Computed values

compound & symmetry & method & result \\
\hline
Li3Ni(CO3)(PO4) & P21/m & r²SCAN+U & separation of the two highest valence bands in the VBM spin channel 0.01 eV \\
LiCuPtO4 & Imma & DFT (r2SCAN) & separation of the two highest valence bands in the VBM spin channel 0.35 eV \\
uranium tantalum oxide (UTa$_3$O$_{10}$) & Fddd & r²SCAN+U & separation of the two highest valence bands in the VBM spin channel 0.00 eV; splitting between the highest spin-up and highest spin-down valence states 1.21 eV \\
magnesium tin vanadium chloride (MgSnVCl$_6$) & P-31c & r²SCAN+U & separation of the two highest valence bands in the VBM spin channel 0.00 eV \\
sodium yttrium neptunium selenide (Na$_3$Y$_2$NpSe$_6$) & C2/m & r²SCAN+rVV10 & separation of the two highest valence bands in the VBM spin channel 0.00 eV \\
Br6CsPu & R-3m, rhombohedral & r²SCAN+rVV10 & separation of the two highest valence bands in the VBM spin channel 0.34 eV \\
CoO4Re & Cmmm, orthorhombic & r²SCAN+U & separation of the two highest valence bands in the VBM spin channel 0.61 eV \\
radium zirconium ruthenium oxide (Ra$_4$ZrRu$_3$O$_{12}$) & R-3m & DFT (r2SCAN) & separation of the two highest valence bands in the VBM spin channel 0.00 eV \\
nickel titanium fluoride (NiTiF$_6$) & R-3 & r²SCAN+U & separation of the two highest valence bands in the VBM spin channel 0.00 eV \\
MnInCl2F & P4/mmm & r²SCAN+U & separation of the two highest valence bands in the VBM spin channel 0.09 eV \\
cesium rubidium cerium fluoride (Cs$_2$RbCeF$_6$) & P2$_1$/c & r²SCAN+U & separation of the two highest valence bands in the VBM spin channel 0.00 eV \\
potassium indium bromide (K$_3$In$_4$Br$_8$) & C2/m & r²SCAN+rVV10 & separation of the two highest valence bands in the VBM spin channel 0.32 eV \\
lithium strontium nickel fluoride (LiSrNiF$_6$) & P-31c & r²SCAN+U & separation of the two highest valence bands in the VBM spin channel 0.00 eV \\
rubidium barium iridium oxide (Rb$_2$Ba$_2$IrO$_6$) & C2/m & DFT (r2SCAN) & separation of the two highest valence bands in the VBM spin channel 0.01 eV \\
GdNpPO & Pmc2$_1$ & DFT (r2SCAN) & separation of the two highest valence bands in the VBM spin channel 0.00 eV \\
potassium sodium osmium oxide (K$_2$Na$_3$OsO$_6$) & C2/m & DFT (r2SCAN) & separation of the two highest valence bands in the VBM spin channel 1.24 eV \\
lithium cerium sulfide (LiCe$_5$S$_8$) & I-4 & DFT (r2SCAN) & separation of the two highest valence bands in the VBM spin channel 0.00 eV; splitting between the highest spin-up and highest spin-down valence states 1.44 eV \\
calcium manganese tin chloride (Ca$_2$MnSnCl$_8$) & P2/m & r²SCAN+U+rVV10 & separation of the two highest valence bands in the VBM spin channel 0.38 eV \\
SrFeBP$_2$O$_8$(OH)$_2$ & C2/c & r²SCAN+U & separation of the two highest valence bands in the VBM spin channel 0.00 eV \\
lithium calcium neptunium sulfide (Li$_3$Ca$_2$NpS$_6$) & C2/m & DFT (r2SCAN) & separation of the two highest valence bands in the VBM spin channel 0.16 eV \\
WP$_2$O$_7$ & Pa-3 & r²SCAN+U & separation of the two highest valence bands in the VBM spin channel 0.00 eV \\
lithium technetium bromide (Li$_2$TcBr$_6$) & R-3 & r²SCAN+rVV10 & separation of the two highest valence bands in the VBM spin channel 0.02 eV \\
Co$_3$(SeO$_3$)$_3$·H$_2$O & P-1 & r²SCAN+U & separation of the two highest valence bands in the VBM spin channel 0.00 eV \\
manganese gold iodide (MnAu$_2$I$_4$) & I-42m & r²SCAN+U+rVV10 & separation of the two highest valence bands in the VBM spin channel 0.00 eV \\